Simulation summary

## the gas-phase dissociative electron attachment e⁻ + Nb(SiMe3)F4 → NbF4⁻ + SiMe3
PBE0-D3(BJ)//ωB97X-D3(BJ) results
remark: not checked against measurements
thermochemical onset at 0 K: 0.58 eV

## aqueous reaction of H$_{3}$PO$_{4}$ plus H$_{3}$O⁺ with B(OH)$_{2}$-OSi(OH)$_{3}$ (a cluster representing borosilicate glass) that breaks the B-O bond, 3 additional explicit water molecules, 1 M preassociated etchant, associative pathway
LC-ωPBE-D3(BJ)/SMD//B3LYP-D4 results
remark: this method missed its lab check; in ωB97M-V/SMD it lies below a neighboring minimum, so is no barrier from that side
Gibbs energy ΔG of transition state 2 (transfer of hydrogen) relative to the infinitely separated reactants at 25 °C: 55.5 kJ/mol
ΔG(separated reactants → B-O cleavage TS3) at 25 °C: 60.5 kJ/mol

## amorphous GaZnO_x (Ga/Zn = 1/2), O atom (bonded to 1 Ga and 3 Zn at 1.91 to 2.06 Å), non-defective cell, melt-quench realization 6
LAK on r²SCAN geometries results
remark: such values missed their lab check; a learned potential made the glass; the sign means little, as η is near 1
¹⁷O QCC (C_Q): 1.58 MHz

## 4H-carborundum (P6$_{3}$mc), Mg incorporated on the Si sublattice adjacent to Mg incorporated on the Si sublattice, Si(k) and Si(k) sites, total magnetization 2 μ_B (q = -2) and 1 μ_B (q = -3)
hybrid DFT (HSE06) results
remark: the spin is unsure; the pair isn't bound at some charges
E(2−/3−) - E$_{VBM}$: 1.43 eV
E$_{CBM}$ - E(2−/3−): 1.71 eV

## fivefold site of ScF$_{3}$(100), ligand transfer F* + In(CH3)3 → CH3* + InF(CH3)2, which hands CH3 to a top Sc atom (originally bonded to 5 F), in-plane supercell area: 1.62 nm2
RPBE//r²SCAN+rVV10 results
remark: not checked against measurements
adsorption energy before reaction (negative if bound): -0.10 eV
energy change of reaction at infinite separation of reactants and products, using the lowest-energy form of the surface found: 2.07 eV

## monoclinic hafnium(IV) oxide (P2$_{1}$/c), W incorporated on the Hf sublattice adjacent to Sn incorporated on the Hf sublattice, Q = 0, S = 1, ~C1
hybrid DFT (HSE06) results
total hafnium spin population: 0.05 electrons
total oxygen spin population: 0.42 electrons
total tin spin population: 0.01 electrons
total tungsten spin population: 1.51 electrons

## cubic ordered Mg$_{0.125}$Zn$_{0.875}$Se (F$\bar{4}$3m), Mo incorporated on the Zn sublattice, chemically ordered alloy, 4b site, 4 Se neighbors, mean bond length 2.47 Å
DD-RSH-CAM results
d$_{min}$(Mo–Se), q = -1: 2.62 Å
displacement of Mo from the lattice site in charge state -1: 0.11 Å

## the reaction SiICH3* → SiCH3* + I* on Mo(110)
harmonic transition-state theory on rev-vdW-DF2 results
remark: this method missed its lab check on barriers; no saddle, as the path falls straight to the products; a reactant or product has no intact minimum
log10 k$_{b}$ (s⁻¹ per site, unit coverages) at 300 °C: -8.8

## bare, unpassivated (001) surface of the C54 polymorph of TiSi$_{2}$, C atom (in C6O5W; bonded to O and W; C-O 1.15 Å, C-W 2.00 Å; one of 2 alike) of reacted W(CO)6 (split into C6O5W (on Si and Ti) and O (on Si and Ti)), θ = 0.64 nm⁻²
PBEsol ΔSCF on r²SCAN+rVV10 geometries results
remark: its lab check passed, but had no case like this; the thin slab distorts; the surface is metastable, as it has a lower form; other products may be lower; a charge-transfer final state, so the main line may lie higher
BE(C 1s) relative to the Fermi edge with single-line experimental calibration: 286.20 eV

## amorphous InZnO_x (In/Zn = 1/5), Zn atom (neighbours O at 1.94, 1.95 and 1.95 Å; H at 1.65 Å; nearest metal Zn at 2.85 Å; 1.65 Å from the defect) at an O vacancy holding two H (charge 0; as two H on metals; the missing O was bonded to 2 In and 2 Zn; nearest metals Zn at 2.1 Å, Zn at 2.1 Å, In at 2.2 Å, In at 2.8 Å and Zn at 3.2 Å)
DFT (r2SCAN) results
remark: such values missed their lab check; a learned potential made the glass; the sign means little, as η is near 1
⁶⁷Zn NQCC (C_Q): -12.6 MHz
η (EFG): 0.90

## polar orthorhombic (Pca21) ZrO2 with Ge on 3.12% of the cation sites and Ce on 3.12% of the cation sites, stress-free, one quasi-random Zr30GeCeO64 cell, lowest unconstrained path found for polarization reversal in 32 formula units
HSE06 on r²SCAN+rVV10 geometries results
remark: not checked against measurements
ferroelectric switching barrier: 10.4 meV per formula unit

## amorphous InZnO_x (In/Zn = 1/2), O atom (bonded to 1 In and 3 Zn; 3.21 Å from the defect) at interstitial H (charge -1; as a hydroxyl; nearest metals Zn at 2.7 Å, In at 2.7 Å, Zn at 2.8 Å, Zn at 3.1 Å and Zn at 3.1 Å)
LAK on r²SCAN geometries results
remark: such values missed their lab check; a learned potential made the glass; it may ionize in a larger cell; metals trap two of the electrons, and in HSE06 such forms are almost never as stable as charge +1; includes a lasting rearrangement of the glass
¹⁷O QCC (C_Q): -1.70 MHz